Bi5SbSe9, sheet / optB88-vdW (remark: doubtful: the cell and its end members may not have kept one structure) / energy of mixing from Bi2Se3 and Sb2Se3 as such sheets -0.866 meV/atom
Bi2Sb4Se9, sheet / optB88-vdW (remark: doubtful: the cell and its end members may not have kept one structure) / energy of mixing from Bi2Se3 and Sb2Se3 as such sheets -1.999 meV/atom